Simulation summary

Task: estimate the r²SCAN result for IrSc₂Na₃O₆ (#12).
Answer: energy above the convex hull 23 meV per atom, cohesive energy 5.41 eV per atom, density ρ 5.49 g/cc and spin-orbit-corrected formation energy per atom -2.463 eV per atom